Simulation summary

Formula, Symmetry, Theory, Net moment with spins free to turn [μB per formula unit]
pyrochlore Ru2Ca2O7, -, "r²SCAN, by a search for non-collinear orders", 0.00
hexagonal Co6Si2B, "P-62m, no. 189", "r²SCAN, by a search for non-collinear orders", 0.00
orthorhombic Al6Fe6Sc, "Immm, no. 71", "r²SCAN, by a search for non-collinear orders", 11.67
monoclinic TaMnLaSrO6, "Pc, no. 7", "r²SCAN, by a search for non-collinear orders", 0.00